{"formula": "intermetallic La4Au3Cu", "sg": "Pmm2", "case": "constrained to the La4Ir3Cu lattice", "xc": "PBEsol", "density of states within about 0.2 eV of the Fermi level [states/eV per atom]": 0.864}